DFT results

crystal	symmetry	theory	result
CaCl₃F₁₂	R3c	r²SCAN	electrons per atom (filled shells, Cl 3p) 3.2; band centre from the Fermi level (filled shells, Cl 3p) -5.19 eV; electrons per atom (filled shells, F 2p) 5.4; band centre from the Fermi level (filled shells, F 2p) -2.76 eV
ZnFe₂Cl₈ (zinc iron chloride)	C2/m	r²SCAN+U+rVV10	electrons per atom (filled shells, Zn 3d) 10; band centre from the valence band top (filled shells, Zn 3d) -5.12 eV; electrons per atom (filled shells, Fe 3d) 5.8; band centre from the valence band top (filled shells, Fe 3d) -5.23 eV; electrons per atom (filled shells, Cl 3p) 5.5; band centre from the valence band top (filled shells, Cl 3p) -1.54 eV
La-Pt-Cu compound LaPt₂Cu	R-3m	r²SCAN	electrons per atom (filled shells, Cu 3d) 9.7; band centre from the Fermi level (filled shells, Cu 3d) -2.86 eV
Mn-Ni-Rh compound MnNi₆Rh	P4/mmm	r²SCAN	electrons per atom (filled shells, Mn 3d) 5.7; band centre from the Fermi level (filled shells, Mn 3d) -2.71 eV; electrons per atom (filled shells, Ni 3d) 8.8; band centre from the Fermi level (filled shells, Ni 3d) -2.36 eV; electrons per atom (filled shells, Rh 4d) 8.4; band centre from the Fermi level (filled shells, Rh 4d) -3.37 eV
O₅Sc₅Si	C2/m	r²SCAN	electrons per atom (filled shells, Sc 3d) 1.5; band centre from the Fermi level (filled shells, Sc 3d) -4.20 eV; electrons per atom (filled shells, Si 3p) 3.3; band centre from the Fermi level (filled shells, Si 3p) -2.42 eV; electrons per atom (filled shells, O 2p) 5.0; band centre from the Fermi level (filled shells, O 2p) -5.46 eV
Mg-Cu-Zn compound Mg₃CuZn₈	R3m	r²SCAN	electrons per atom (filled shells, Cu 3d) 9.8; band centre from the Fermi level (filled shells, Cu 3d) -3.04 eV; electrons per atom (filled shells, Zn 3d) 10; band centre from the Fermi level (filled shells, Zn 3d) -8.08 eV
EuGa₂O₇Sb₂	R32	r²SCAN	electrons per atom (filled shells, Ga 4p) 0.8; band centre from the valence band top (filled shells, Ga 4p) -7.02 eV; electrons per atom (filled shells, Sb 5s) 1.4; band centre from the valence band top (filled shells, Sb 5s) -9.36 eV; electrons per atom (filled shells, Sb 5p) 1.6; band centre from the valence band top (filled shells, Sb 5p) -6.46 eV
GeScSi	Cmcm	r²SCAN	electrons per atom (filled shells, Sc 3d) 2.0; band centre from the Fermi level (filled shells, Sc 3d) -2.01 eV; electrons per atom (filled shells, Ge 4s) 1.4; band centre from the Fermi level (filled shells, Ge 4s) -8.23 eV; electrons per atom (filled shells, Ge 4p) 2.7; band centre from the Fermi level (filled shells, Ge 4p) -3.13 eV
CsCl2F	P4/mmm	r²SCAN+rVV10	electrons per atom (filled shells, Cs 5p) 6.0; band centre from the valence band top (filled shells, Cs 5p) -5.71 eV; electrons per atom (filled shells, Cl 3p) 4.9; band centre from the valence band top (filled shells, Cl 3p) -2.09 eV; electrons per atom (filled shells, F 2p) 5.7; band centre from the valence band top (filled shells, F 2p) -1.31 eV
Y₂B₅ (yttrium boride)	P2₁/c	r²SCAN	electrons per atom (filled shells, Y 4d) 1.9; band centre from the Fermi level (filled shells, Y 4d) -2.92 eV; electrons per atom (filled shells, B 2p) 2.5; band centre from the Fermi level (filled shells, B 2p) -4.66 eV
Au-Al compound Au₄Al	I4/m	r²SCAN	electrons per atom (filled shells, Au 5d) 9.7; band centre from the Fermi level (filled shells, Au 5d) -4.82 eV; electrons per atom (filled shells, Al 3p) 2.5; band centre from the Fermi level (filled shells, Al 3p) -4.81 eV
Ba₂TbInSe₅ (barium terbium indium selenide)	Cmc2₁	r²SCAN+rVV10	electrons per atom (filled shells, Ba 5p) 6.0; band centre from the valence band top (filled shells, Ba 5p) -12.17 eV; electrons per atom (filled shells, Tb 5d) 1.8; electrons per atom (filled shells, In 5s) 1.0; band centre from the valence band top (filled shells, In 5s) -5.91 eV; electrons per atom (filled shells, In 5p) 1.6
AgO₈S₂V	R-3	r²SCAN+U	electrons per atom (filled shells, Ag 4d) 10; band centre from the valence band top (filled shells, Ag 4d) -1.49 eV; electrons per atom (filled shells, V 3d) 3.1; band centre from the valence band top (filled shells, V 3d) -2.13 eV; electrons per atom (filled shells, S 3p) 1.2; band centre from the valence band top (filled shells, S 3p) -7.52 eV
Mn-Cu-Ga compound MnCu₆Ga₂	C2/m	r²SCAN	electrons per atom (filled shells, Mn 3d) 5.6; band centre from the Fermi level (filled shells, Mn 3d) -3.29 eV; electrons per atom (filled shells, Cu 3d) 9.7; band centre from the Fermi level (filled shells, Cu 3d) -3.38 eV; electrons per atom (filled shells, Ga 4s) 1.3; band centre from the Fermi level (filled shells, Ga 4s) -6.93 eV
PdIrTe6	R-3	r²SCAN+rVV10	electrons per atom (filled shells, Pd 4d) 9.1; band centre from the Fermi level (filled shells, Pd 4d) -4.07 eV; electrons per atom (filled shells, Ir 5d) 8.0; band centre from the Fermi level (filled shells, Ir 5d) -3.41 eV; electrons per atom (filled shells, Te 5s) 1.9; band centre from the Fermi level (filled shells, Te 5s) -11.69 eV
Ag2BiAlS4	Pmn21	r²SCAN	electrons per atom (filled shells, Ag 4d) 9.8; band centre from the valence band top (filled shells, Ag 4d) -2.87 eV; electrons per atom (filled shells, Bi 6s) 1.9; band centre from the valence band top (filled shells, Bi 6s) -10.50 eV; electrons per atom (filled shells, Bi 6p) 2.2; electrons per atom (filled shells, Al 3p) 1.6
Ba₂AgAuP₂ (barium silver gold phosphide)	P-6m2	r²SCAN+rVV10	electrons per atom (filled shells, P 3p) 4.6; band centre from the Fermi level (filled shells, P 3p) -2.83 eV
Ca-Mg-Sn compound CaMg₁₄Sn	Amm2	r²SCAN	electrons per atom (filled shells, Sn 5s) 1.8; band centre from the Fermi level (filled shells, Sn 5s) -7.35 eV; electrons per atom (filled shells, Sn 5p) 4.2; band centre from the Fermi level (filled shells, Sn 5p) -2.56 eV
AgPtInO₄ (silver platinum indium oxide)	Imma	r²SCAN	electrons per atom (filled shells, Ag 4d) 9.8; band centre from the valence band top (filled shells, Ag 4d) -1.91 eV; electrons per atom (filled shells, Pt 5d) 7.7; band centre from the valence band top (filled shells, Pt 5d) -3.98 eV; electrons per atom (filled shells, In 5s) 0.6; band centre from the valence band top (filled shells, In 5s) -5.46 eV
Y-Zn-Al compound Y₂Zn₂Al	Immm	r²SCAN	electrons per atom (filled shells, Y 4d) 2.3; band centre from the Fermi level (filled shells, Y 4d) -1.63 eV; electrons per atom (filled shells, Zn 3d) 9.9; band centre from the Fermi level (filled shells, Zn 3d) -7.39 eV; electrons per atom (filled shells, Al 3p) 3.1; band centre from the Fermi level (filled shells, Al 3p) -2.29 eV
Sc2NiPt3Ga2	P3m1	r²SCAN	electrons per atom (filled shells, Sc 3d) 1.7; band centre from the Fermi level (filled shells, Sc 3d) -2.50 eV; electrons per atom (filled shells, Ni 3d) 8.9; band centre from the Fermi level (filled shells, Ni 3d) -1.59 eV; electrons per atom (filled shells, Pt 5d) 9.0; band centre from the Fermi level (filled shells, Pt 5d) -3.71 eV
Sr-Rh-In-Sn compound Sr₂Rh₄InSn₃	P-4m2	r²SCAN	electrons per atom (filled shells, Sn 5s) 1.4; band centre from the Fermi level (filled shells, Sn 5s) -7.88 eV; electrons per atom (filled shells, Sn 5p) 2.8; band centre from the Fermi level (filled shells, Sn 5p) -3.05 eV
RbCeCoF₆ (rubidium cerium cobalt fluoride)	Imma	r²SCAN+U	electrons per atom (filled shells, Rb 4p) 6.0; band centre from the valence band top (filled shells, Rb 4p) -10.58 eV; electrons per atom (filled shells, Ce 5d) 0.9; band centre from the valence band top (filled shells, Ce 5d) -6.02 eV; electrons per atom (filled shells, Ce 4f) 1.2; band centre from the valence band top (filled shells, Ce 4f) -0.33 eV
Pd-Pt-Ag compound Pd₄PtAg₃	C2/m	r²SCAN	electrons per atom (filled shells, Pd 4d) 9.4; band centre from the Fermi level (filled shells, Pd 4d) -2.20 eV; electrons per atom (filled shells, Pt 5d) 9.2; band centre from the Fermi level (filled shells, Pt 5d) -2.39 eV; electrons per atom (filled shells, Ag 4d) 9.8; band centre from the Fermi level (filled shells, Ag 4d) -4.26 eV
Hf-Rh-Ir-In compound HfRhIrIn	I-4m2	r²SCAN	electrons per atom (filled shells, In 5s) 1.1; band centre from the Fermi level (filled shells, In 5s) -7.04 eV; electrons per atom (filled shells, In 5p) 2.3; band centre from the Fermi level (filled shells, In 5p) -3.95 eV
La₂NiPdP₂ (lanthanum nickel palladium phosphide)	P-6m2	r²SCAN	electrons per atom (filled shells, Pd 4d) 9.2; band centre from the Fermi level (filled shells, Pd 4d) -3.85 eV; electrons per atom (filled shells, P 3p) 3.8; band centre from the Fermi level (filled shells, P 3p) -3.46 eV
Ba₈CuN₂ (barium copper nitride)	C2/m	r²SCAN+rVV10	electrons per atom (filled shells, Ba 5p) 6.0; band centre from the Fermi level (filled shells, Ba 5p) -14.20 eV; electrons per atom (filled shells, Cu 3d) 9.9; band centre from the Fermi level (filled shells, Cu 3d) -3.00 eV; electrons per atom (filled shells, N 2p) 4.7; band centre from the Fermi level (filled shells, N 2p) -2.08 eV
KCaAlF₆ (potassium calcium aluminum fluoride)	Imma	r²SCAN	electrons per atom (filled shells, K 3p) 6.0; band centre from the valence band top (filled shells, K 3p) -9.30 eV; electrons per atom (filled shells, Al 3p) 0.5; band centre from the valence band top (filled shells, Al 3p) -3.28 eV; electrons per atom (filled shells, F 2p) 5.7; band centre from the valence band top (filled shells, F 2p) -1.52 eV
Br₆PoTl₂	P2₁/c	r²SCAN+rVV10	electrons per atom (filled shells, Tl 6s) 2.0; band centre from the valence band top (filled shells, Tl 6s) -3.22 eV; electrons per atom (filled shells, Tl 6p) 0.8; electrons per atom (filled shells, Po 6p) 2.7; electrons per atom (filled shells, Br 4p) 5.3; band centre from the valence band top (filled shells, Br 4p) -1.50 eV
BaO₈TeTi₂	C2/m	r²SCAN	electrons per atom (filled shells, Te 5p) 1.2; band centre from the valence band top (filled shells, Te 5p) -5.37 eV; electrons per atom (filled shells, O 2p) 5.0; band centre from the valence band top (filled shells, O 2p) -1.85 eV
La-Mg-Sn compound La₂MgSn₉	P4/mmm	r²SCAN	electrons per atom (filled shells, Sn 5p) 2.5; band centre from the Fermi level (filled shells, Sn 5p) -2.97 eV
C₁₀H₈CuN₂O₆V₂	P-1	r²SCAN+rVV10	electrons per atom (filled shells, N 2p) 3.6; band centre from the valence band top (filled shells, N 2p) -5.16 eV; electrons per atom (filled shells, H 1s) 0.7; band centre from the valence band top (filled shells, H 1s) -6.19 eV; electrons per atom (filled shells, Cu 3d) 9.2; band centre from the valence band top (filled shells, Cu 3d) -2.13 eV